Computed values

At the r2SCAN+rVV10 level, a surface Ta atom (bonded to 10 Ta, and to Cl and Si of the adsorbate; 0.1 Å above the adsorbate-free surface's top heavy atom) beside the adsorbed product of the step SiH2Cl* → SiH2* + Cl* (earlier: SiH2Cl2 dissociates at its bond to Cl) on clean Ta(110) (0.81 nm⁻² coverage) (remark: the product may have lower forms) shows a shortest bond length Ta-Ta of 2.81 Å, a longest bond length Ta-Ta of 3.44 Å, a bond length Ta-Cl (to the adsorbate) of 2.53 Å and a bond length Ta-Si (to the adsorbate) of 2.69 Å.